PBEsol ΔSCF on r2SCAN+rVV10 geometries gives a surface Hf atom (bonded to 4 O and 2 F, and to O of the adsorbate; 0.9 Å below the adsorbate-free surface's top heavy atom) beside intact adsorbed hexafluoroacetylacetone (enol) on monoclinic HfO$_{2}$ with a fluorinated (001) face carrying bridging fluorine at an areal density of 7.6 nm⁻² (areal coverage of 0.95 per square nanometer) (remark: its lab check passed, but had no case like this; one of several forms of this termination; the surface is metastable, as it has a lower form; at best metastable, as a reacted form is lower; less sure for a transition metal in a compound) a XPS chemical shift of Hf 4f7/2 from the substrate component of -0.08 eV.